{"compound": "intermetallic Sr4CaZn", "space_group": "P4/mmm", "system": "(001)-plane biaxial strain: -3.6%", "method": "WC", "N(E) within ~0.2 eV of EF [states/eV per atom]": 1.112}
{"compound": "Zr4Se5S3", "space_group": "Pm", "method": "HSE06+D3(BJ)", "mean atomic volume [Å^3/atom]": 23.3}
{"compound": "niobium oxide Nb4O5", "space_group": "P42/nmc", "system": "(100)-plane biaxial strain: +1.2%", "method": "r2SCAN meta-GGA", "R(589 nm) [%]": 42.92, "refractive index at 589 nm": 4.349, "589 nm extinction coefficient": 1.364, "refractive index at 193 nm": 1.865, "193 nm extinction coefficient": 1.162}
{"compound": "intermetallic Mn2FeAl3", "space_group": "P4/mmm", "system": "(001)-plane biaxial strain: -1%", "method": "r2SCAN meta-GGA", "net spin moment [μ_B/atom]": 0.03}